Computed values

Q: What does r²SCAN give for a N_O center in bixbyite indium sesquioxide (q = +3, 2 unpaired spins, N relaxed off-site)?
A: The off-center displacement of N is 0.90 Å.

Task: estimate the r²SCAN result for a N_C center in zinc-blende silicon carbide (charge state +1).
Answer: off-center displacement of N 0.00 Å

Q: What does r²SCAN give for a N_O center in alpha-aluminium oxide (No. 167) (uncharged, spin magnetic moment 1 μ_B)?
A: The off-center displacement of N is 0.04 Å.

Task: estimate the r²SCAN result for a N_O center in magnesia (No. 225) (charge state -1).
Answer: off-center displacement of N 0.00 Å